Simulation summary

formula  symmetry  case  functional  remark  result
gas-phase dissociative electron attachment e⁻ + Nb(NEt2)3 → Nb(NEt2)2⁻ + NEt2  -  -  ωB97M-V//ωB97X-D3(BJ)  not checked against measurements  reaction threshold energy from thermochemistry at 0 K 2.99 eV
initially bare Cu(111), after adsorbing 4.6 N per nm²  -  reaction N(g) → N(surface), 0.66 nm² cell  rev-vdW-DF2//r2SCAN+rVV10  r2SCAN+rVV10 missed its lab check; a rebuilt layer, which a real surface needn't reach  average reaction energy from zero to this coverage -4.01 eV
otherwise hydrogen-covered silicon (001)-(2×1) surface  -  reaction SiH2Cl2(g) → SiHCl2* + H* (dissociative adsorption; SiHCl2 goes to the Ge atom and H to the Si atom) at the two atoms of one dimer (bare Si and bare Ge), lateral cell area of 2.36 nm²  transition-state theory on r2SCAN+rVV10  this method missed its lab check on barriers  log10 of the rate in s⁻¹ per unoccupied site for gas-phase reactant at 1 Torr crossing the barrier at 400 °C 2.3; log10 of the rate in s⁻¹ per unoccupied site for gas-phase reactant at 1 Torr crossing the barrier at 600 °C 2.1; log10 of the rate in s⁻¹ per unoccupied site for gas-phase reactant at 1 Torr crossing the barrier at 800 °C 2.0; log10 of the rate in s⁻¹ per unoccupied site for gas-phase reactant at 1 Torr crossing the barrier at 1000 °C 2.0; log₁₀ of the first-order rate constant for reaction from the adsorbed state, in s⁻¹, at 400 °C 10.8; log₁₀ of the first-order rate constant for reaction from the adsorbed state, in s⁻¹, at 600 °C 11.1
clean (0001) facet of Ru  -  inhibitor layer of hexafluoroacetylacetone (enol) (bound by Hhfac → C5HO2F6* + ½ H2), slab cell with a surface area of 1.57 nm²  r2SCAN+rVV10  this method missed its lab check on layers' densities and losses  saturation packing density, limited by available sites or by a loss of over 2.0 eV in energy gain relative to the first molecule 2.5 molecules per nm²
H-passivated Si(110) with a single H bonded to every outermost Si atom  -  reaction BuSH → SBu* + H* (by S-H scission, opening one of the surface's Si-Si bonds; BuSH = butanethiol), slab cell with a surface area of 1.25 nm²  rev-vdW-DF2//r2SCAN+rVV10  r2SCAN+rVV10 missed its lab check on barriers  Ea from the adsorbed state 1.57 eV; apparent barrier (transition state vs. separated reactants) 1.18 eV
amorphous carbon-doped silicon oxide (SiCOH) with a methyl/Si molar ratio of two thirds (represented by Si27C18O45H54)  -  one HCl molecule, static, min.-energy site, 1 cell, d(center–nearest atom) = 2.67 Å in pristine glass, min. contact d(H···O) = 1.80 Å  r2SCAN+rVV10  the glass is a bond-switching model  harmonic wavenumber ν̃ of the highest-frequency guest mode in a rigid glass matrix 2540 cm^-1; 2nd highest guest harmonic frequency in the frozen-host approximation 600 cm^-1; harmonic vibrational frequency of the guest's 3rd highest mode with the glass atoms frozen 440 cm^-1; 4th highest guest harmonic frequency in the frozen-host approximation 130 cm^-1; 5th highest guest harmonic frequency in the frozen-host approximation 90 cm^-1; 6th highest guest harmonic frequency in the frozen-host approximation 50 cm^-1
the gas-phase dissociation SiH(CF3)⁺ → SiH⁺ + CF3  -  -  ωB97M-V//ωB97X-D3(BJ)  not checked against measurements  energy change on dissociation at 0 K 1.34 eV
cyclo[CH(SiCl3)CHCHCHCH](ads) on TiSi(210) (Si-terminated, axis convention b < c < a)  -  -  detailed balance with unit sticking on optB88-vdW//rev-vdW-DF2  the same calculation in rev-vdW-DF2 missed its lab check on binding energies  log10 k_des (s⁻¹) at 200 °C 6.0; log10 k_des (s⁻¹) at 300 °C 8.0; log10 k_des (s⁻¹) at 400 °C 9.3
freestanding HfO2 membrane with (101) faces and 7 cation layers, derived from the centrosymmetric Pbcn polymorph  -  Miller indices referred to a 4.9 × 5.7 × 5.2 Å cell, clean surface  r2SCAN+rVV10  not checked against measurements; the k-mesh can miss a band edge  electron affinity χ referenced to the bulk CBM on the side with the higher vacuum level 1.75 eV; EA (bulk band edge, lower-vacuum-level surface) 1.44 eV
N2O adsorbed on 4H-SiC(0001), with one OH on each top Si atom  -  coverage 1.02 per nm², intact  rev-vdW-DF2//r2SCAN+rVV10  not checked against measurements; an idealized termination  adsorption energy (negative if bound) -0.17 eV
layered hexagonal (held flat) GaN with Mg on 25% of the cation sites and Hf on 25% of the cation sites  -  stress-free, one quasi-random Ga24Mg12Hf12N48 cell  r²SCAN  not checked against measurements  a lattice parameter 3.503 Å; unit-cell dimension along the c axis 4.540 Å
InAs  -  Ge at the As position, q = -1, no scattering by free electrons or holes  HSE06 (partly with r2SCAN force constants) + T-matrix and Boltzmann transport  the same calculation in r2SCAN missed its lab check on dopants that give free carriers; the defect's scattering is probably a little low; the change in the bonds probably reaches beyond the atoms calculated  κL at 300 K with 1 × 10¹⁷ defects/cm³ 27.3 W/(m·K); 300 K lattice thermal conductivity at a defect density of 1E18 cm-3 27.2 W/(m·K); phonon contribution to the thermal conductivity at 300 K with 1 × 10¹⁹ defects per cm³ 26.9 W/(m·K); 300 K lattice thermal conductivity at a defect density of 1E20 cm-3 24.5 W/(m·K); kL (300 K, defect conc. 1e21 cm⁻³) 17.1 W/(m·K)
an isolated pair of neutral Zr atoms  -  lowest electronic state found  scalar-relativistic r2SCAN  -  HOMO eigenvalue at an interatomic distance of 0.8 Å -5.37 eV; HOMO eigenvalue at an interatomic distance of 0.9 Å -5.68 eV; HOMO eigenvalue at an interatomic distance of 1 Å -4.84 eV; HOMO eigenvalue at an interatomic distance of 1.1 Å -5.10 eV; HOMO eigenvalue at an interatomic distance of 1.2 Å -3.80 eV; HOMO eigenvalue at an interatomic distance of 1.3 Å -4.11 eV
(101)-oriented α-cristobalite SiO2 with a single-silanol surface concentration of 4.9 × 10¹⁴ cm⁻²  -  Si atom (in Cl4Si2; bonded to Cl and Si, and to O of the surface) of the adsorbed product of the step O-Si(SiCl3)Cl2* + H → O-Si(SiCl3)Cl* + HCl (earlier: Si2Cl6 binds at O-H and loses Cl as HCl; SiCl3 = trichlorosilyl), surface coverage 0.61 nm⁻²  HSE06 ΔSCF on r2SCAN+rVV10 geometries  its lab check passed, but had no case like this; the product may have lower forms  Si 2p3/2 binding energy (referenced to the vacuum level of the adsorbate-free surface, calibrated to one measured line) 107.87 eV; Si 2p3/2 binding energy shift relative to the substrate peak -0.82 eV
CH3CHCH(a) → CH3CCH(a) + H(a) on CoAl(110)-Al/Co  -  -  rev-vdW-DF2  -  r(C···H) of the scissile bond in the transition structure 1.51 Å; TS imaginary mode frequency with a frozen slab (absolute value) 637 cm^-1; Q_ads^TS (Bader, net) -1.15 e; ΔE_ZPE‡ for the forward reaction -0.14 eV
amorphous 4:2:3 indium-gallium-zinc oxide  -  O atom (bonded to 2 In, 1 Ga and 1 Zn; 2.60 Å from the defect) at interstitial H (charge -1; as H on metal; nearest metals In at 1.8 Å, Zn at 1.8 Å, Ga at 2.8 Å, In at 2.9 Å and Zn at 3.0 Å)  r²SCAN  not checked against measurements; a learned potential made the glass; usually not the lowest form at this charge; without the cell's charged background, about 0.2 eV higher per unit of positive charge; with the core hole its sign may differ  initial-state chemical shift of the O 1s binding energy from its mean in the defect-free film -0.19 eV; O 1s binding energy shift without final-state effects, relative to the same atom in the absence of the defect -0.12 eV
the gas-phase reaction Al(CH3CH(CH3)O)(CH3)2 + Si(OCH3)(OSiH3)3 → Al(CH3CH(CH3)O)(CH3O)(CH3) + Si(CH3)(OSiH3)3  -  second reactant: a molecular model of a methoxy group; surface modeled: silica  transition-state theory with Eckart tunneling on PBE0-D3(BJ)//ωB97X-D3(BJ)  not checked against measurements  log₁₀ of the second-order rate constant (cm³ molecule⁻¹ s⁻¹) in the infinite-pressure limit at 100 °C -22.0; log₁₀ of the second-order rate constant (cm³ molecule⁻¹ s⁻¹) in the infinite-pressure limit at 200 °C -21.4; log₁₀ of the second-order rate constant (cm³ molecule⁻¹ s⁻¹) in the infinite-pressure limit at 300 °C -20.9; log₁₀ of the second-order rate constant (cm³ molecule⁻¹ s⁻¹) in the infinite-pressure limit at 400 °C -20.5
isolated neutral Mg–Se diatomic system  -  lowest potential curve found, separated-atom asymptote set to zero  scalar-relativistic r2SCAN  not checked against measurements  pair interaction energy at an interatomic distance of 1.1 Å 45.30 eV; pair interaction energy at an interatomic distance of 1.2 Å 30.82 eV; pair interaction energy at an interatomic distance of 1.3 Å 20.87 eV; pair interaction energy at an interatomic distance of 1.4 Å 13.74 eV; pair interaction energy at an interatomic distance of 1.5 Å 8.549 eV; pair interaction energy at an interatomic distance of 1.6 Å 4.805 eV
SrNi3Ge2  P6_3/mmc  -  LAK  not checked against measurements  resistivity–mean free path product for transport along a, constant-λ approximation 9.11 ×10⁻¹⁶ Ω m²; ρλ along the c axis at constant λ 130 ×10⁻¹⁶ Ω m²; orientation-averaged ρ₀λ figure of merit in the constant-mean-free-path approximation 13.2 ×10⁻¹⁶ Ω m²
gas-phase reaction [ZrBr4]2 → 2 ZrBr4  -  -  CCSD(T)//PBE0-D3(BJ)  not checked against measurements  dissociation enthalpy (T = 298 K) 37.6 kJ mol⁻¹
wurtzite GaN with La on 16.7% of the cation sites  -  stress-free, one quasi-random Ga40La8N48 cell, single domain  HSE  the same calculation in r2SCAN+rVV10 missed its lab check  piezoelectric tensor component d33 4.9 pm/V; piezoelectric tensor component d31 -2.6 pm/V; piezoelectric tensor component d15 -6.0 pm/V; effective piezoelectric coefficient d33,f of a clamped film along c 3.11 pm/V
Hf-doped SrTiO3 perovskite (1 Hf replacing Ti per 4 f.u.)  -  (001) epitaxial film at a biaxial misfit strain of -3%, P4 phase, pseudocubic axes chosen so that a ≤ b  DFT-LDA  not checked against measurements; for one orientation of the dopants; the cell is polar, so this may be a frozen ferroelectric's response; omits the quantum motion that keeps real SrTiO3 non-polar; includes local shifts around the defects  ionic dipole moment per unit volume from formal charges 12.2 μC/cm²
a-InGaZnO4 with an OH site density of 6.9 sites/nm²  -  reaction [C4H9S]* + Hf(NMe2)4 → NMe2* + [C4H9S]Hf(NMe2)3 (Hf(NMe2)4 = tetrakis(dimethylamido)hafnium) at a full inhibitor layer of butanethiol (bound by BuSH + OH* → C4H9S* + H2O; 5.2 per nm²), A = 1.16 nm², P = 10 Pa  transition-state theory on r2SCAN+rVV10  not checked against measurements; a higher saddle may lie on the way; from a constrained structure, not a true saddle; one patch of a glass that a learned potential made; the separated products may be too high; the slab has a lower form; with estimated vibrations  base-10 logarithm of the per-site net rate in s⁻¹ at 150 °C, assuming no competing reactions -25.1; base-10 logarithm of the per-site net rate in s⁻¹ at 250 °C, assuming no competing reactions -21.4; base-10 logarithm of the per-site net rate in s⁻¹ at 350 °C, assuming no competing reactions -18.9
wurtzite BeO  P6_3mc  vacancy on the Be sublattice, -2 charge state, 1 × 10²⁰ defects per cm³, excluding scattering by free carriers, isotropic average  r2SCAN + T-matrix and Boltzmann transport  this method missed its lab check on dopants that give free carriers; the defect's scattering is probably a little low; a lower structure may have been missed; this charge state may not be the stable one  reduction in lattice thermal conductivity at 300 K 50 %; excess thermal resistivity at 300 K 2.8 m K/kW